Computed values

| Formula | Symmetry | Case | Theory | Remark | Isotropic component of the ¹⁷⁷Hf hyperfine tensor [MHz] | ¹⁷⁷Hf anisotropic hyperfine parameter b (A∥ = a + 2b) [MHz] |
|---|---|---|---|---|---|---|
| monoclinic HfO2 | P21/c | defect pair of a substitutional Si impurity at the Hf site and an O interstitial, charge -1, spin 1/2, about C1 symmetry, nucleus: Hf with 8 O at 2.06 to 2.37 Å, 2.16 Å from the atom with the most spin | DD-PBE0 on HSE06 geometries | this charge is never the stable one; the isotropic part lacks core polarization | -18.0 | -0.54 |